When the reaction Ru(tmm)(CO)3 → Ru(tmm)(CO)2* + CO* (Ru(tmm)(CO)3 = tricarbonyl(trimethylenemethane)ruthenium) at a full inhibitor layer of butylsilane (bound by SiH3(nBu) → SiC4H11* + ½ H2; 5.6 per nm²) on clean TiN (100) facet (A = 1.78 nm² per cell) is calculated with optB88-vdW//r²SCAN+rVV10 (remark: not checked against measurements; from a constrained structure, not a true saddle), the TS energy relative to separated reactants is 5.46 eV and the change in transition-state energy due to the inhibitor (inhibited − uninhibited, most favorable site on each) is 6.03 eV.